Computed values

[hybrid DFT (HSE06)] benitoite-type ZrBaSi3O9: computed VBM–CBM gap = 6.52 eV
[DFT (r2SCAN)] BaPdCr2O8 (space group P-3): magnetic moment = 0.17 μ_B/atom
[r2SCAN+rVV10] PtSrBaSi (space group R3m): bulk elastic modulus = 22 GPa
[DFT (r2SCAN)] Ru2Bi2O7 pyrochlore: average ruthenium spin moment with its induced spin polarisation included = 1.58 Bohr magnetons
[r2SCAN+rVV10] NpFr2Cl6 (space group P-3m1): electron effective mass = 14.00 m0
[r2SCAN+rVV10] Ba2SbI (space group R-3m): average net Bader charge per Ba atom = 1.35 e, average net Bader charge per Sb atom = -1.85 e, average net Bader charge per I atom = -0.84 e
[r2SCAN+rVV10] AlZn2CuTe4 (space group I-42m): electric field gradient V_zz at Cu = 0.57 ×10²¹ V/m², asymmetry parameter η of the Cu EFG tensor = 0.00, modulus of the copper nuclear quadrupole coupling e²Qq/h = 3.04 MHz, highest ν_NQR(Cu) = 1.52 MHz, electric field gradient V_zz at Zn = -0.169 ×10²¹ V/m², asymmetry parameter η of the Zn EFG tensor = 0.00
[DFT (r2SCAN)] Sn4AuPt3La2 (space group P-4m2): intensity reflection coefficient at 450 nm = 39 %, intensity reflection coefficient at 550 nm = 51 %, intensity reflection coefficient at 633 nm = 51 %, intensity reflection coefficient at 650 nm = 51 %
[DFT (r2SCAN)] BiSc5 (space group Cmmm): plasma frequency = 2.18 eV, v_F,rms = 2.25 ×10⁵ m/s, figure of merit ρ_0λ = 25.2 ×10⁻¹⁶ Ω m², smallest intraband plasma frequency = 2.04 eV, largest intraband plasma frequency = 2.30 eV, resistivity–mean free path product along the best axis = 23.0 ×10⁻¹⁶ Ω m²
[DFT (r2SCAN)] TaYC2 (space group Pnma): intensity reflection coefficient at 450 nm = 39 %, intensity reflection coefficient at 550 nm = 44 %, intensity reflection coefficient at 633 nm = 45 %, intensity reflection coefficient at 650 nm = 44 %
[DFT (r2SCAN)] Al2Ni15La2 (space group R-3m): ΔE_f = -0.24 eV/atom
[DFT (r2SCAN)] Rh2SrGeAs (space group I4mm): real part of the dielectric function at 633 nm = 2.5, optical dielectric constant (imaginary part, 633 nm) = 19